Computed values

HSE06+D3(BJ) predicts that montroydite (HgO) (Pnma) has a theoretical E_gap of 2.24 eV. In experiments on it, the band gap is 1.9 eV (montroydite).
sX-LDA predicts that MgCdS2 (Pmc21) has a theoretical E_gap of 2.74 eV.
mBJ gives Na3Mn2BiO6 (C2) (+2.25% biaxial strain in the (001) plane, other dimensions held) a theoretical E_gap of 2.28 eV.
DFT (LDA) predicts that Na2HgF6 (Fm-3m) has a theoretical E_gap of 0.00 eV.
MGGAC gives Cs2LiRhF6 (Fm-3m) a theoretical E_gap of 3.17 eV.
DFT-HSE06 gives AgCuHgSiS4 (I-4) a theoretical E_gap of 1.57 eV.
rSCAN gives Ba3Sc2HfO9 (P-3m1) (+1% biaxial strain in the (0001) plane, other dimensions held) a theoretical E_gap of 0.00 eV.
DFT-HSE06 predicts that InGeTe3 (P-31m) has a theoretical E_gap of 0.92 eV.
DD-r2SCANH predicts that Rb2SiSb2 (Ibam) (+1% biaxial strain in the (010) plane) has a theoretical E_gap of 1.56 eV.
DFT-r2SCAN predicts that α-Na2UO4 (+3% [010]/[100] shear strain) has a theoretical E_gap of 2.11 eV.
DD-r2SCANH predicts that CBrN (Pmmn) (fixed CIN cell) has a theoretical E_gap of 9.20 eV.
M08-SO gives Mg2HgCdTe4 (P3m1) (on the lattice of Mg2HgZnTe4) a theoretical E_gap of 2.94 eV.